Simulation summary

Compound & Space group & Method & Result \\
\hline
C15H14Cl2N2O2 & P-1 & r²SCAN+rVV10 & effective mass of holes at an angle of 7° to [11−1] 4.8 m_e; valence-band hole effective mass at an angle of 24° to the reciprocal axis a* 8.6 m_e \\
C11H11FN2OS & P-1 & r²SCAN+rVV10 & hole mass mh at 16° off the b-axis 14 m_e; valence-band hole effective mass at an angle of 20° to the reciprocal axis a* 36 m_e \\
ordered ZnI0.5Cl1.5 & Pmm2 & r²SCAN+rVV10 & hole effective mass along the a axis 0.29 m_e; hole effective mass along b 2.7 m_e \\
CaIn2SnCl6 & R3 & r²SCAN+rVV10 & hole effective mass mh* in the (001) plane 1.6 m_e; mh* along c 1.3 m_e \\